DFT results

magnesium tin nitride (No. 156) was studied in DFT-PBEsol, where its bulk modulus equals 122 GPa. In6MoO12 (No. 148) was studied in PET-OMAD-S (machine-learned potential), where its bulk modulus equals 158 GPa.